| compound | space group | method | cell volume per atom [A^3/atom] |
|---|---|---|---|
| Mn2IrRh2PtAl2 | P-4m2 | SevenNet-0 (machine-learned potential) | 14 |
| tetragonal NbTi$_{4}$N$_{4}$ | #87 | r2SCAN+rVV10 | 11 |
| Ba4SrZn5 | P4/mmm | DFT-PBEsol | 31 |
| monoclinic Al$_{5}$Cu$_{2}$RuAgNi | #8 | PET-OMat-S (machine-learned potential) | 15 |